Simulation summary

rhombohedral Ag12In6Sn intermetallic in R-3, No. 148, neutral antisite Sn on the Ag sublattice (10-fold site), calculated in a cell of 38 atoms by HISS => D(E) averaged from about 0.4 eV below to about 0.4 eV above E_F 0.240 states/eV per atom
tetragonal Sr8Sb5Te in I-4, No. 82 by TM => D(E) averaged from about 0.4 eV below to about 0.4 eV above E_F 0.581 states/eV per atom
trigonal Zr4SnSe5Te5 in P3m1, No. 156, As replacing Te (site 5 of 5), 1/15 substitution by HSE06+D3(BJ) => D(E) averaged from about 0.4 eV below to about 0.4 eV above E_F 0.167 states/eV per atom
tetragonal MoRu4Al3 intermetallic in P4/mmm, No. 123, neutral Al-site vacancy (site 1 of 3), calculated in a cell of 32 atoms by DFT-LDA => D(E) averaged from about 0.4 eV below to about 0.4 eV above E_F 0.594 states/eV per atom
orthorhombic PtCo2Rh3Al6 intermetallic in Cmmm, No. 65 by optB88-vdW => D(E) averaged from about 0.4 eV below to about 0.4 eV above E_F 0.453 states/eV per atom, spin polarization around the Fermi energy 7.70 %, maximum local spin moment 0.323 μB
Ti4ZnAl11 in P4mm, Cd substituting for Al (site 4 of 7), 9.09% Cd by vdW-DF => D(E) averaged from about 0.4 eV below to about 0.4 eV above E_F 0.418 states/eV per atom
rhombohedral potassium platinum phosphide (K4PtP2) in R-3m, No. 166, neutral P-site vacancy, calculated in a cell of 28 atoms by HISS => D(E) averaged from about 0.4 eV below to about 0.4 eV above E_F 0.488 states/eV per atom
Sn6Ge5Si in P3m1 by DFT-LDA => D(E) averaged from about 0.4 eV below to about 0.4 eV above E_F 0.180 states/eV per atom
Sn3Si11C2 in P3m1, P substituting for Si (site 10 of 11), 9.09% P by HISS => D(E) averaged from about 0.4 eV below to about 0.4 eV above E_F 0.134 states/eV per atom
HfTiMoCo in F-43m, neutral Hf-on-Co antisite, 32-atom cell by v2-sregTM => D(E) averaged from about 0.4 eV below to about 0.4 eV above E_F 0.696 states/eV per atom
hexagonal barium chromium sulfide (BaCrS3) in P6_3/mmc, No. 194 by optB86b-vdW+SOC => D(E) averaged from about 0.4 eV below to about 0.4 eV above E_F 0.616 states/eV per atom, maximum local spin moment 1.805 μB, maximum absolute site-resolved orbital moment m_orb 0.031 μB
trigonal Mg6Ag2Ga intermetallic in P-3m1, No. 164, neutral antisite Ga on the Ag sublattice, calculated in a cell of 36 atoms by AM05 => D(E) averaged from about 0.4 eV below to about 0.4 eV above E_F 0.317 states/eV per atom